Computed values

compound, space group, system, method, remark, specific surface energy [J m⁻²]
CdMgS₂(010) surface, Pmmn, t_film = 15.9 Å, DFT (LDA), doubtful: it includes the strain energy of another functional's geometry, 0.55